Simulation summary

GGA-PBEsol run on PdCoOS (R3m) finished: energy of formation = -0.56 eV per atom
GGA-PBE run on LiFeO₂ (P6₃mc) (remark: not the ground state; doubtful) finished: density of states within about 0.2 eV of the Fermi level = 0.644 states/eV per atom
GGA-PBEsol run on Ta₂PdSe₆, sheet, -0.8% in-plane uniaxial strain perpendicular to the shortest lattice vector finished: density of states within about 0.2 eV of the Fermi level = 0.172 states/eV per atom, energy relative to the unstrained cell = 0.592 meV/atom, uniaxial stress, positive in tension = -0.642 N/m
DFT-LDA run on Zr₄Pt₃NiGe₄ (R3m) finished: calculated band gap = 0.88 eV
r2SCAN+D3(BJ) run on β-CuGaO₂ (remark: doubtful: it includes the strain energy of another functional's geometry) finished: energy relative to the P3m1 structure = -164.4 meV/atom
GGA-PBEsol run on AgTaO3 (R-3c), +1.5% uniaxial strain along [0001], other dimensions held finished: lowest optical phonon at the zone centre (negative if imaginary) = 45.39 cm⁻¹, mean electronic relative permittivity = 7.026, long-wavelength refractive index (mean over directions) = 2.651
GGA-PBEsol run on Cs₂CoO₂ (I4/mmm) finished: volume = 25.5 Å³ per atom
TASK run on PbHgSe2 (P3m1) finished: calculated band gap = 1.09 eV